First-principles data

scalar-relativistic MP2 predicts that an isolated pair of neutral H and Sr atoms (lowest electronic state found, classical scattering by the repulsive part of the potential, by centre-of-mass energy) (remark: not checked against measurements; less sure, as one determinant describes the pair poorly) has a transport cross section at 100 eV of 1.12 Å², a transport cross section at 300 eV of 0.480 Å², a transport cross section at 1000 eV of 0.156 Å² and a transport cross section at 3000 eV of 0.0493 Å². scalar-relativistic LDA gives a single gas-phase pair of neutral Br and Ba atoms (collision treated classically, repulsive wall only, lowest state found, as a function of relative translational energy) (remark: not checked against measurements) a transport cross section at 100 eV of 5.62 Å², a transport cross section at 300 eV of 3.41 Å², a transport cross section at 1000 eV of 1.83 Å² and a transport cross section at 3000 eV of 0.958 Å². scalar-relativistic LDA gives a single gas-phase pair of neutral Ni and Nb atoms (collision treated classically, repulsive wall only, lowest state found, as a function of relative translational energy) (remark: not checked against measurements) a transport cross section at 100 eV of 3.62 Å², a transport cross section at 300 eV of 2.36 Å², a transport cross section at 1000 eV of 1.36 Å² and a transport cross section at 3000 eV of 0.727 Å². scalar-relativistic LDA gives an isolated pair of neutral He and Rh atoms (lowest electronic state found, classical scattering by the repulsive part of the potential, by centre-of-mass energy) (remark: not checked against measurements) a transport cross section at 100 eV of 1.49 Å², a transport cross section at 300 eV of 0.787 Å², a transport cross section at 1000 eV of 0.332 Å² and a transport cross section at 3000 eV of 0.119 Å². scalar-relativistic r2SCAN gives a single gas-phase pair of neutral Cr and Hf atoms (collision treated classically, repulsive wall only, lowest state found, as a function of relative translational energy) (remark: not checked against measurements) a transport cross section at 100 eV of 3.82 Å², a transport cross section at 300 eV of 2.52 Å², a transport cross section at 1000 eV of 1.48 Å² and a transport cross section at 3000 eV of 0.807 Å². scalar-relativistic LDA predicts that a single gas-phase pair of neutral C and Ne atoms (collision treated classically, repulsive wall only, lowest state found, as a function of relative translational energy) (remark: not checked against measurements) has a transport cross section at 100 eV of 1.33 Å², a transport cross section at 300 eV of 0.714 Å², a transport cross section at 1000 eV of 0.286 Å² and a transport cross section at 3000 eV of 0.0951 Å². scalar-relativistic r2SCAN gives a single gas-phase pair of neutral B and Br atoms (collision treated classically, repulsive wall only, lowest state found, as a function of relative translational energy) (remark: not checked against measurements) a transport cross section at 100 eV of 2.36 Å², a transport cross section at 300 eV of 1.25 Å², a transport cross section at 1000 eV of 0.551 Å² and a transport cross section at 3000 eV of 0.221 Å². scalar-relativistic r2SCAN predicts that a single gas-phase pair of neutral Ne and Zn atoms (collision treated classically, repulsive wall only, lowest state found, as a function of relative translational energy) (remark: not checked against measurements) has a transport cross section at 100 eV of 2.67 Å², a transport cross section at 300 eV of 1.54 Å², a transport cross section at 1000 eV of 0.721 Å² and a transport cross section at 3000 eV of 0.330 Å². scalar-relativistic MP2 gives a single gas-phase pair of neutral Ca and Y atoms (collision treated classically, repulsive wall only, lowest state found, as a function of relative translational energy) (remark: not checked against measurements; less sure, as one determinant describes the pair poorly) a transport cross section at 100 eV of 4.33 Å², a transport cross section at 300 eV of 2.55 Å² and a transport cross section at 1000 eV of 1.28 Å². scalar-relativistic r2SCAN predicts that an isolated pair of neutral Kr and Ba atoms (lowest electronic state found, classical scattering by the repulsive part of the potential, by centre-of-mass energy) (remark: not checked against measurements) has a transport cross section at 100 eV of 6.03 Å², a transport cross section at 300 eV of 3.56 Å², a transport cross section at 1000 eV of 1.87 Å² and a transport cross section at 3000 eV of 0.981 Å². scalar-relativistic PBE0 predicts that a single gas-phase pair of neutral Fe and In atoms (collision treated classically, repulsive wall only, lowest state found, as a function of relative translational energy) (remark: not checked against measurements) has a transport cross section at 100 eV of 4.41 Å², a transport cross section at 300 eV of 2.70 Å², a transport cross section at 1000 eV of 1.43 Å² and a transport cross section at 3000 eV of 0.771 Å². scalar-relativistic PBE0 predicts that an isolated pair of neutral H and C atoms (lowest electronic state found, classical scattering by the repulsive part of the potential, by centre-of-mass energy) (remark: not checked against measurements) has a transport cross section at 100 eV of 0.374 Å², a transport cross section at 300 eV of 0.128 Å² and a transport cross section at 1000 eV of 0.0279 Å². scalar-relativistic r2SCAN gives a single gas-phase pair of neutral Xe and La atoms (collision treated classically, repulsive wall only, lowest state found, as a function of relative translational energy) (remark: not checked against measurements) a transport cross section at 100 eV of 6.87 Å², a transport cross section at 300 eV of 4.11 Å², a transport cross section at 1000 eV of 2.19 Å² and a transport cross section at 3000 eV of 1.15 Å². scalar-relativistic MP2 gives a single gas-phase pair of neutral Na and Pt atoms (collision treated classically, repulsive wall only, lowest state found, as a function of relative translational energy) (remark: not checked against measurements) a transport cross section at 100 eV of 3.66 Å². scalar-relativistic LDA gives a single gas-phase pair of neutral Zn and Hg atoms (collision treated classically, repulsive wall only, lowest state found, as a function of relative translational energy) (remark: not checked against measurements) a transport cross section at 100 eV of 4.75 Å², a transport cross section at 300 eV of 3.05 Å², a transport cross section at 1000 eV of 1.71 Å² and a transport cross section at 3000 eV of 0.955 Å². scalar-relativistic PBE0 gives a single gas-phase pair of neutral Mn and Te atoms (collision treated classically, repulsive wall only, lowest state found, as a function of relative translational energy) (remark: not checked against measurements) a transport cross section at 100 eV of 4.58 Å², a transport cross section at 300 eV of 2.84 Å², a transport cross section at 1000 eV of 1.49 Å² and a transport cross section at 3000 eV of 0.782 Å². scalar-relativistic LDA gives a single gas-phase pair of neutral P and Co atoms (collision treated classically, repulsive wall only, lowest state found, as a function of relative translational energy) (remark: not checked against measurements) a transport cross section at 100 eV of 2.77 Å², a transport cross section at 300 eV of 1.73 Å², a transport cross section at 1000 eV of 0.877 Å² and a transport cross section at 3000 eV of 0.409 Å². scalar-relativistic CCSD(T) gives a single gas-phase pair of neutral Al and Br atoms (collision treated classically, repulsive wall only, lowest state found, as a function of relative translational energy) (remark: not checked against measurements) a transport cross section at 100 eV of 3.51 Å², a transport cross section at 300 eV of 1.96 Å², a transport cross section at 1000 eV of 0.977 Å² and a transport cross section at 3000 eV of 0.447 Å². scalar-relativistic CCSD(T) gives an isolated pair of neutral S and Br atoms (lowest electronic state found, classical scattering by the repulsive part of the potential, by centre-of-mass energy) (remark: not checked against measurements) a transport cross section at 100 eV of 3.83 Å², a transport cross section at 300 eV of 2.23 Å² and a transport cross section at 1000 eV of 1.08 Å². scalar-relativistic Hartree-Fock gives the H–H pair (neutral atoms, isolated) (collision treated classically, repulsive wall only, lowest state found, as a function of relative translational energy) (remark: not checked against measurements) a transport cross section at 100 eV of 0.0548 Å². scalar-relativistic CCSD(T) predicts that a single gas-phase pair of neutral Fe and Ga atoms (collision treated classically, repulsive wall only, lowest state found, as a function of relative translational energy) (remark: not checked against measurements; a point of its curve is missing; less sure, as one determinant describes the pair poorly) has a transport cross section at 100 eV of 3.57 Å² and a transport cross section at 300 eV of 2.20 Å². scalar-relativistic r2SCAN predicts that a single gas-phase pair of neutral Cl and Kr atoms (collision treated classically, repulsive wall only, lowest state found, as a function of relative translational energy) (remark: not checked against measurements) has a transport cross section at 100 eV of 4.10 Å², a transport cross section at 300 eV of 2.39 Å², a transport cross section at 1000 eV of 1.14 Å² and a transport cross section at 3000 eV of 0.543 Å². scalar-relativistic CCSD(T) gives an isolated pair of neutral Tc and Rh atoms (lowest electronic state found, classical scattering by the repulsive part of the potential, by centre-of-mass energy) (remark: not checked against measurements; less sure, as one determinant describes the pair poorly) a transport cross section at 300 eV of 3.01 Å², a transport cross section at 1000 eV of 1.79 Å² and a transport cross section at 3000 eV of 0.969 Å². scalar-relativistic PBE0 gives an isolated pair of neutral Cs and Pb atoms (lowest electronic state found, classical scattering by the repulsive part of the potential, by centre-of-mass energy) (remark: not checked against measurements) a transport cross section at 100 eV of 6.53 Å², a transport cross section at 300 eV of 4.15 Å², a transport cross section at 1000 eV of 2.39 Å² and a transport cross section at 3000 eV of 1.33 Å².